First-principles data

r2SCAN predicts that a free-standing 1.75 nm thick (100) film of CoSi (P213) (32 atomic layers, both faces Co/Si-terminated and cut 0.87 Å above the next Co/Si layer, with 5.2 O atoms/nm² adsorbed in an ordered layer on the top face, 300 K, current along the less conductive in-plane <100> axis) (remark: not checked against measurements; magnetic here, unlike the bulk, perhaps spuriously; for the clean film: functionals differ widely on its moments) has a ratio to the clean film's ballistic conductance (along the same crystal direction) of 0.878. PBEsol on rescaled r2SCAN geometries gives a free-standing 1.13 nm thick (11-20) film of MoP (P-6m2) (7 atomic layers, with 5.6 F atoms/nm² adsorbed in an ordered layer on the top face, 300 K, current along [1-100]) (remark: not checked against measurements; functionals differ widely on its moments; for the clean film: very sensitive to the Fermi level) a ratio to the clean film's ballistic conductance (along the same crystal direction) of 0.942. RPBE on rescaled r2SCAN geometries predicts that a free-standing 1.3 nm thick (0001) film of TaN (P-6m2) (9 atomic layers, both faces Ta-terminated, with 6.7 F atoms/nm² adsorbed in an ordered layer on the top face, 300 K, current along [11-20]) (remark: not checked against measurements; a slightly lower magnetic state may exist; for the clean film: functionals differ widely on its moments) has a ratio to the clean film's ballistic conductance (along the same crystal direction) of 0.601.